First-principles data

We ran optB88-vdW//r²SCAN+rVV10 on the reaction O-H* + Ru(dmbd)(CO)3 → O-Ru(CO)3(dmbd·H)* (Ru(dmbd)(CO)3 = tricarbonyl(2,3-dimethylbutadiene)ruthenium) on m-HfO2(-111) with surface hydroxyls present as bridging OH (2.3 nm⁻²) and terminal OH (2.3 nm⁻²) (1.31 nm² cell) (remark: r2SCAN+rVV10 missed its lab check on barriers; a lower path may exist) and found that its activation barrier (from the adsorbed state) is 1.74 eV and its transition-state energy (relative to the separated reactants) is 0.65 eV.
We ran HSE06-D3(BJ)//r²SCAN+rVV10 on the reaction Ru(acac)(CO)2* + H2 → RuH(CO)2* + Hacac on methylated amorphous SiO2 (a model of SiOCH), with 2.8 Si-CH3 and 1.4 OH per nm², carrying the product of O-H* + Ru(acac)2(CO)2 → O-Ru(acac)(CO)2* + Hacac (1.45 nm² cell) (remark: not checked against measurements; one patch of a glass that a learned potential made; the slab may have a lower form) and found that its activation barrier (from the adsorbed state) is 0.83 eV, its transition-state energy (relative to the separated reactants) is 0.44 eV, its reaction energy (from the separated reactants to the adsorbed products) is -0.85 eV, its reaction energy (from the separated reactants to the separated products) is 0.63 eV, its reaction energy (from the separated reactants to the separated products, with the surface annealed) is 0.47 eV and its desorption energy of the gaseous product is 1.48 eV.
We ran optB88-vdW//r²SCAN+rVV10 on the reaction C4H11O3Si* + H2 → Si(nBu)(OH)3 + H* at a full inhibitor layer of butyltrihydroxysilane (bound by Si(nBu)(OH)3 + NH2* → SiC4H11O3* + NH3; 3.4 per nm²) on amorphous Si3N4 with 4.3 NH2 and 4.3 NH per 100 Å² of surface (1.16 nm² cell) (remark: r2SCAN+rVV10 missed its lab check on layers' densities and losses; its edge-sharing tetrahedra may be unusually reactive; one patch of a glass that a learned potential made; the slab has a lower form) and found that its activation barrier (from the adsorbed state) is 2.92 eV, its transition-state energy (relative to the separated reactants) is 2.85 eV, its reaction energy (from the separated reactants to the adsorbed products) is 1.26 eV, its reaction energy (from the separated reactants to the separated products) is 2.67 eV and its desorption energy of the gaseous product is 1.41 eV.
When the reaction Hf(NMe2)4 → C8H23HfN4* + H* (by C-H scission; Hf(NMe2)4 = tetrakis(dimethylamido)hafnium) at a full inhibitor layer of aniline (bound by aniline → C6H6N* + ½ H2; 3.3 per nm²) on clean Ru(10-10) surface (0.92 nm² cell) is calculated with optB88-vdW//r²SCAN+rVV10 (remark: not checked against measurements; an unconfirmed saddle; crowded by its periodic images; its electronic state is in doubt; r2SCAN+rVV10's magnetism here may be an artefact; the inhibitors move aside, over an unknown barrier), the activation barrier (from the adsorbed state) is 1.95 eV.
When the reaction Si-H* + MoOCl4 → Si-(MoOCl4·H)* on H–Si(110) (every top-layer Si singly H-terminated) (1.25 nm² cell) is calculated with r²SCAN+rVV10 (remark: this method missed its lab check on barriers; an electron probably moves on adsorption; the path was followed in a higher electronic state), the activation barrier (from the adsorbed state) is 1.20 eV.
We ran rev-vdW-DF2//r²SCAN+rVV10 on the reaction [C4H9S]* + SiH3(NSi2H6) → NSi2H6* + [C4H9S]SiH3 at a full inhibitor layer of butanethiol (bound by BuSH → C4H9S* + ½ H2; 5.6 per nm²), less one molecule per cell, on clean TiN(100) (1.78 nm² cell) (remark: not checked against measurements; a higher saddle may lie on the way; an unconfirmed saddle; its electronic state is in doubt; other bonds change too; the reference layer relaxed to a lower form) and found that its activation barrier (from the adsorbed state) is 2.01 eV.
When the reaction Mo(PhEt)(PhEt·H)* + H2 → Mo(PhEt·H)(H2)* + PhEt on amorphous Al2O3 with 7.2 OH per nm², carrying the product of O-H* + Mo(PhEt)2 → O-Mo(PhEt)(PhEt·H)* (2.22 nm² cell) is calculated with ωB97M-V//r²SCAN+rVV10 (remark: not checked against measurements; a lower path may exist; one patch of a glass that a learned potential made; the slab has a lower form), the activation barrier (from the adsorbed state) is 1.26 eV and the transition-state energy (relative to the separated reactants) is 1.19 eV.